Simulation summary

PET-MAD-S 1.6 (machine-learned potential) predicts that Ag2GaInO4 (space group P-3m1) has an incompressibility of 134 GPa.